PET-MAD-S 1.6 (machine-learned potential) gives Cd3Hg3Se2S4 (Cm) (remark: without LO-TO splitting) a maximum zone-center phonon frequency (no LO-TO splitting) of 278 cm⁻¹.
r²SCAN predicts that CuSbSe (Pnma) has a ΔE<sub>f</sub> of -0.2 eV atom⁻¹.
HSE gives La<sub>3</sub>In<sub>2</sub>Ga (P-3m1) (-0.75% axial strain in the [11-20] direction) a lowest optical-branch frequency at the BZ center (negative for an imaginary mode) of 62.11 cm⁻¹.
MACE-MPA-0 (machine-learned potential) predicts that Rb2Li2GeO4 (C2/m) has a ΔE<sub>f</sub> of -1.7 eV atom⁻¹.
r²SCAN predicts that Sc<sub>2</sub>Te<sub>3</sub> (scandium(III) telluride) (R-3c) (remark: doubtful) has an electron effective mass m* of 0.75 m_e.
SevenNet-0 (machine-learned potential) predicts that Y<sub>3</sub>In<sub>3</sub>Bi<sub>2</sub>O<sub>14</sub> (C2) has a maximum zone-centre vibrational frequency of the computational cell of 705.3 cm⁻¹.
r2SCAN+rVV10 gives Fe2Co (I4/mmm) (at 4 GPa) a volume per atom of 11 A^3/atom.
DD-r2SCANH predicts that BiPO<sub>4</sub> (bismuth(III) phosphate) (Cmcm) has a computed direct gap E<sub>g</sub>,dir of 6.705 eV.